Calculated properties

GGA-PBEsol predicts that copper(II) cyanamide in R-3m has an average DOS within approximately ±0.2 eV of the Fermi level of 0.488 states/eV per atom and an average Fermi velocity of 3.895 10⁵ m/s.
DFT-LDA predicts that Hf4Ru3Zn in P4/mmm (at 4 GPa) has an average DOS within approximately ±0.2 eV of the Fermi level of 0.279 states/eV per atom.
DFT-LDA predicts that Ru3ZnSi2 in P4/mmm has an average DOS within approximately ±0.2 eV of the Fermi level of 0.633 states/eV per atom.
GGA-PBEsol gives indium monobismuthide in P-6m2 (+2% uniaxial strain along [0001]) (remark: doubtful: the k-mesh, or the interpolation on it, may be too coarse) an average DOS within approximately ±0.2 eV of the Fermi level of 0.527 states/eV per atom.